Simulation summary

Calculations on substitutional Pb on the Al site (Pb<sub>Al</sub>) in rhombohedral ordered In<sub>0.5</sub>Al<sub>0.5</sub>Sb in R3m (sublattice concentration 1/7) with PET-OMAD-S (machine-learned potential) yield a substitution energy of 0.8 eV.
With PBE+D3(BJ), we obtain for substitutional As on the S site (As<sub>S</sub>) (site 5 of 6) in monoclinic ordered Sb<sub>2</sub>S<sub>1.5</sub>Se<sub>1.5</sub> in Pm (sublattice concentration 1/12) a substitution energy of 1.5 eV.
With r2SCAN+D3(BJ), we obtain for substitutional Br on the O site (Br<sub>O</sub>) in montroydite (mercury monoxide) (sublattice concentration 1/16) (remark: doubtful) a substitution energy of 1.4 eV.
Calculations on substitutional P on the S site (P<sub>S</sub>) (site 2 of 3) in trigonal ZrTiS<sub>3</sub>Se in P3m1 (sublattice concentration 1/12) with PET-MAD-S 1.6 (machine-learned potential) (remark: doubtful: it includes the strain energy of another functional's geometry) yield a substitution energy of 2.5 eV.